First-principles data

LAK on r²SCAN geometries run on In-Ga-O in the amorphous phase (In:Ga at. ratio 1:5), Ga atom (neighbours O at 1.77, 1.87, 1.88 and 2.06 Å; nearest metal Ga at 2.95 Å; 2.31 Å from the defect) at an O vacancy (charge +2; the missing O was bonded to 1 In and 2 Ga; nearest metals Ga at 2.1 Å, Ga at 2.3 Å, In at 2.4 Å, Ga at 3.1 Å and Ga at 3.2 Å) (remark: such values missed their lab check; a learned potential made the glass; includes a lasting rearrangement of the glass) finished: ⁷¹Ga QCC (C_Q) = -21.2 MHz, electric-field-gradient (EFG) asymmetry η = 0.83
RPBE run on In monomer at an A step (square microfacet) on Cu(111) finished: ΔE(terrace → step foot) = -0.394 eV
r2SCAN run on polar orthorhombic (Pca21) ZrO₂ with Sc on 6.25% of the cation sites and Mo on 3.12% of the cation sites, cell relaxed to zero stress, single Zr₂₉Sc₂MoO₆₄ SQS, lowest-energy polarization inversion path found with no imposed uniformity, 32 f.u. (remark: not checked against measurements) finished: ferroelectric switching barrier = 26.9 meV per formula unit
harmonic transition-state theory on optB88-vdW//rev-vdW-DF2 run on the reaction SiH3Cl* → SiH2Cl* + H* on Si-terminated IrSi(011) (axes b < a < c) precovered with 8.9 Cl per nm², 1.57 nm² cell (remark: the same calculation in rev-vdW-DF2 missed its lab check on clean surfaces' barriers; the layer rearranges into a higher form than its reference, and a lower one may exist; the saddle has no imaginary mode on a rigid slab; DFT didn't follow the whole path) finished: log₁₀(k_−1/s⁻¹), reverse step, per site with θ = 1 for each reacting adsorbate, T = 300 °C = 1.1